Computed values

When Li2TaO3 (Fddd, orthorhombic) is calculated with DFT-r2SCAN (remark: without LO-TO splitting), the highest phonon wavenumber at q = 0 (without LO–TO splitting) is 702 cm^-1. We ran DFT-HSE06 on K2ZnCr4O14·2H2O (P-1, triclinic) and found that its electronic contribution to the dielectric constant is 2.86, its refr. index is 1.69, its optical anisotropy Δn is 0.136, its below-gap reflectance is 0.066 and its high-frequency polarizability α∞ is 33.2 Å³ per formula unit. We ran DFT-r2SCAN on SrCr2As2 (I4/mmm, tetragonal) and found that its centroid of the Sr-projected phonon DOS is 98 cm^-1, its centroid of the Cr-projected phonon DOS is 188 cm^-1 and its centroid of the As-projected phonon DOS is 154 cm^-1. When Cu2MoS4 (copper(I) tetrathiomolybdate) (P-42m, tetragonal) is calculated with r²SCAN with spin–orbit coupling (remark: The undoped crystal's own electrons and holes change the coefficient by 10 μV/K or more up to 10¹⁸ per cm³ at 900 K, and the second set's often at heavier doping and lower temperature too. Those values hang on the gap, and on giving electrons and holes the same relaxation time. r2SCAN usually makes a gap too narrow. HSE06 gives these bands a gap of 1.82 eV), the 600 K conductivity-to-relaxation-time ratio (undoped) is 0.00013 ×10¹⁸ per Ω m s and the 900 K conductivity-to-relaxation-time ratio (undoped) is 0.011 ×10¹⁸ per Ω m s. When BiZn2ScO6 (R3, rhombohedral) is calculated with DFT-r2SCAN (remark: signs depend on the cell's orientation), the piezoelectric strain tensor component d11 is -0.9 pC/N, the piezoelectric strain tensor component d14 is -1.9 pC/N, the piezoelectric strain tensor component d15 is 7.9 pC/N, the piezoelectric strain tensor component d22 is -0.5 pC/N, the piezoelectric strain tensor component d31 is 2.6 pC/N and the piezoelectric strain tensor component d33 is 1.4 pC/N. We ran HSE06 with spin–orbit coupling on electron transport in Li2Si (R-3m, rhombohedral) and found that its absolute Seebeck coefficient S(T = 900 K) at doping level N = 1e+18 cm⁻³ is -7 μV K⁻¹, its absolute Seebeck coefficient S(T = 900 K) at doping level N = 1e+19 cm⁻³ is -7 μV K⁻¹, its absolute Seebeck coefficient S(T = 900 K) at doping level N = 1e+20 cm⁻³ is -7 μV K⁻¹ and its absolute Seebeck coefficient S(T = 900 K) at doping level N = 1e+21 cm⁻³ is -6 μV K⁻¹. When CsSO3F (cesium fluorosulfonate) (P21/c, monoclinic) is calculated with DFT-r2SCAN, the electronic contribution to the dielectric constant is 2.18, the ionic dielectric constant is 2.81, the refr. index is 1.48, the optical anisotropy Δn is 0.025, the below-gap reflectance is 0.037 and the high-frequency polarizability α∞ is 7.55 Å³ per formula unit. In the lab, CsSO3F (phase not stated) shows a refractive index of 1.4755 (at 589 nm, in the basal plane). We ran DFT-r2SCAN on BaAl2O(BO3)2 (R32, rhombohedral) and found that its peak electromechanical coupling k² of the shear thickness mode is 2.8 %, its maximum effective transverse piezoelectric stress constant of a clamped thin film is 0.42 C m⁻² and its max. energy harvesting FoM is 3.2 GPa. When hole transport in Ge3Te2Se (P3m1, trigonal) is calculated with r²SCAN with spin–orbit coupling (remark: The undoped crystal's own electrons and holes change the coefficient by 10 μV/K or more up to 10¹⁸ per cm³ at 600 K and up to 10¹⁹ at 900 K, and the second set's often at heavier doping and lower temperature too. Those values, of which some even have their sign reversed, hang on the gap, and on giving electrons and holes the same relaxation time. r2SCAN usually makes a gap too narrow. HSE06 gives these bands a gap of 0.57 eV), the absolute Seebeck coefficient S(T = 300 K) at doping level N = 1e+18 cm⁻³ is 443 μV K⁻¹, the absolute Seebeck coefficient S(T = 300 K) at doping level N = 1e+19 cm⁻³ is 251 μV K⁻¹, the absolute Seebeck coefficient S(T = 300 K) at doping level N = 1e+20 cm⁻³ is 98 μV K⁻¹ and the absolute Seebeck coefficient S(T = 300 K) at doping level N = 1e+21 cm⁻³ is 40 μV K⁻¹. We ran HSE06 with spin–orbit coupling on hole transport in ZrGeTe4 (Cmc21, orthorhombic) and found that its absolute Seebeck coefficient S(T = 300 K) at doping level N = 1e+18 cm⁻³ is 372 μV K⁻¹, its absolute Seebeck coefficient S(T = 300 K) at doping level N = 1e+19 cm⁻³ is 187 μV K⁻¹, its absolute Seebeck coefficient S(T = 300 K) at doping level N = 1e+20 cm⁻³ is 73 μV K⁻¹ and its absolute Seebeck coefficient S(T = 300 K) at doping level N = 1e+21 cm⁻³ is 30 μV K⁻¹. We ran r²SCAN+rVV10 and r²SCAN on AuBrF6 (P21, monoclinic) and found that its Fröhlich α (electrons) is 6.77, its hole Fröhlich coupling constant is 5.85 and its average energy of the polar longitudinal-optic modes is 38 meV. We ran r²SCAN+rVV10 on SrGa2Se2S2 (Cccm, orthorhombic) (T/K = 300) and found that its median mean free path of heat-carrying phonons is 32 nm, its median vg of heat-carrying phonons is 2.1 km s⁻¹ and its median lifetime of heat-carrying phonons is 15 ps. When VOF (P21) is calculated with r²SCAN+U and HSE06, the electronic contribution to the dielectric constant is 4.12, the ionic dielectric constant is 7.88, the refr. index is 2.03, the optical anisotropy Δn is 0.162, the below-gap reflectance is 0.115 and the high-frequency polarizability α∞ is 4.01 Å³ per formula unit. When HfZr2Se6 (P-3m1) is calculated with r²SCAN+rVV10, the centroid of the Hf-projected phonon DOS is 105 cm^-1, the centroid of the Zr-projected phonon DOS is 148 cm^-1 and the centroid of the Se-projected phonon DOS is 151 cm^-1. When Mg2MnWO6 (R3, rhombohedral) (T/K = 300) is calculated with r²SCAN+U, the median mean free path of heat-carrying phonons is 49 nm, the median vg of heat-carrying phonons is 3.4 km s⁻¹ and the median lifetime of heat-carrying phonons is 12 ps. When SrCo2Ge2 (I4/mmm, tetragonal) is calculated with DFT-r2SCAN, the 1D u_rms(Sr) at 298 K is 0.084 Å, the 1D u_rms(Co) at 298 K is 0.082 Å and the 1D u_rms(Ge) at 298 K is 0.084 Å.